{"formula": "As dangling bond (backed by two Ga) with added SH near the interface of Al2O3 on As-terminated GaAs(001)", "case": "0.7 Å deep in GaAs, interface 1, top As-terminated GaAs(001)/Al2O3 interface", "xc": "DFT-r2SCAN", "remark": "one site in one model; one charge is only metastable; a lower structure may be missing; the passivant also bonds to other atoms; the same calculation in HSE06 missed its lab check", "thermodynamic charge transition level ε(+2/+1) referenced to the GaAs valence band maximum [eV]": -0.31}